First-principles data

[PBEsol ΔSCF on r²SCAN+rVV10 geometries] hydroxylated anatase TiO2(001), with 4.7 terminal OH per nm², N atom (in C7H20NSi, which has no bond to the surface; bonded to H, 2 C and Si; donating an H bond to O) of reacted SiMe3(NEt2) (turned into C7H20NSi (with H from the slab, with no bond to the surface)), coverage 0.78 per nm² (remark: not checked against measurements; the real surface's full reconstruction is left out; other products may be lower): core-level N 1s binding-energy shift (relative to N bonded to 2 C and Si in gaseous SiMe3(NEt2)) = 2.88 eV
[ωB97M-V//r²SCAN+rVV10] PH3 on pristine cubic (zinc-blende) ZnS(110), not dissociated, surface concentration 0.82E14 cm-2 (remark: the same calculation in r2SCAN+rVV10 missed its lab check): adsorption energy, negative when adsorption is favourable = -0.76 eV
[HISS] InGaZnO4 (P2/m), N on O's site next to Zn on Ga's site, with its cations ordered, on the O site with 1 Ga + 3 In neighbours at a mean 2.15 Å, net spin 1 μB at charge +3 and 2 μB at charge +2, in a metastable form at charge +2 (remark: it has rearranged away from the named sites; an unsure charge correction; from an extrapolated curve; such values missed their lab check): ΔE_rel at q = +2, initial geometry q = +3 = 1.02 eV, Huang–Rhys factor S for relaxation in charge state +2 from the geometry of charge state +3 = 41
[hybrid DFT (HSE06)] an O vacancy with added H near the interface of amorphous SiO2 on amorphous InGaZnO4, 5.6 Å into the amorphous SiO2 from interface 2 (remark: one site in one model; the passivant doesn't stay bonded at the defect; not checked against measurements): reaction energy of passivation with H2 as the atomic reservoir, EF at midgap of amorphous InGaZnO4 (negative if exothermic) = -0.20 eV
[HSE06 on r²SCAN geometries] amorphous In-Zn oxide (In:Zn = 1:5), Zn atom (bonded to 4 O; 2.91 Å from the defect) at interstitial H (charge +1; as a hydroxyl; nearest metals Zn at 2.2 Å, Zn at 2.4 Å, Zn at 2.4 Å, Zn at 2.7 Å and In at 2.7 Å) (remark: such values missed their lab check; a learned potential made the glass; includes a lasting rearrangement of the glass): ⁶⁷Zn NQCC (C_Q) = 18.5 MHz
[hybrid DFT (HSE06)] zircon (ZrSiO4), oxygen–silicon divacancy (VO–VSi), charge -1, spin 1/2, about C1 symmetry, nucleus: Si with 4 O at 1.62 to 1.63 Å, 3.74 Å from the atom with the most spin (remark: this charge is never the stable one; the isotropic part lacks core polarization): eigenvalue of A(²⁹Si) closest to zero = -21.7 MHz, ²⁹Si hyperfine parameter A2 (principal values ordered by magnitude) = -21.9 MHz, largest-magnitude principal component of A(²⁹Si) = -30.0 MHz
[r²SCAN+rVV10] α-cristobalite SiO2(101) with 4.9 single silanols per nm², reaction O-Sn(OMe)3* + H2O → O-Sn(OH)(OMe)2* + MeOH (co-reactant's ligand exchange; following O-H* + Sn(OMe)4 → O-Sn(OMe)3* + MeOH; the grafted Sn is bonded to one O and one OH of the surface), 1.63 nm² cell: slab HOMO energy vs. vacuum before reaction = -6.70 eV, slab LUMO energy relative to vacuum before the reaction step = -2.82 eV, outward dipole change Δμ per cell (TS − initial surface) = 0.21 e Å
[LAK on r²SCAN geometries] amorphous multicomponent oxide with In, Ga and Zn cations in a mole ratio of 2:3:1, O atom (bonded to 1 In, 2 Ga and 1 Zn; 3.92 Å from the defect) at interstitial H (charge -1; as a hydroxyl; nearest metals Zn at 2.2 Å, In at 2.4 Å, In at 2.6 Å, In at 2.8 Å and Ga at 3.3 Å) (remark: such values missed their lab check; a learned potential made the glass; metals trap two of the electrons, and in HSE06 such forms are almost never as stable as charge +1): ¹⁷O quadrupolar coupling constant C_Q = 2.30 MHz